{"compound": "LuSbO3", "space_group": "R-3", "method": "GGA-PBEsol", "formation energy per atom [eV per atom]": -2.43}
{"compound": "zircon-type hafnium silicate", "system": "neutral Si-on-Hf antisite defect (SiHf), supercell size: 36 atoms, reference: pure elements", "method": "r²SCAN", "defect formation energy [eV]": 7.35}
{"compound": "α-cristobalite SiO2", "space_group": "P41212", "system": "neutral Si vacancy, 24-atom cell", "method": "revPBE", "net magnetic moment of the simulation cell (spin only) [μB]": 4, "largest atomic spin magnetic moment [μB]": 0.916}
{"compound": "In4GaAlAs6", "space_group": "P1", "method": "LDA", "lattice parameter a [Å]": 4.171, "cell length b [Å]": 8.343, "length of lattice vector c [Å]": 9.325}
{"compound": "calcium diazenide", "space_group": "I4/mmm", "system": "neutral H at an interstitial site (H_i), 24-atom supercell, N-rich conditions", "method": "GGA-PBE", "defect formation energy [eV]": 0.86}
{"compound": "HfPdSi(001) surface", "space_group": "Pnma", "system": "t_film = 15.2 Å", "method": "GGA-PBE", "work function [eV]": 3.84}
{"compound": "Li3YBi2", "space_group": "P-3m1", "system": "neutral Li monovacancy (VLi) (14-fold site), 36-atom host supercell", "method": "GGA-PBE", "remark": "doubtful", "density of states N(E) averaged over approximately E_F ± 0.4 eV [states/eV per atom]": 0.107}
{"compound": "NiCu2", "space_group": "Fm-3m", "system": "(111) surface, 19.0 Å film", "method": "GGA-PBE", "mean nearest-neighbor separation [Å]": 2.361, "film thickness t from the outermost nuclear positions [Å]": 16.88, "minimum interatomic distance [Å]": 2.287}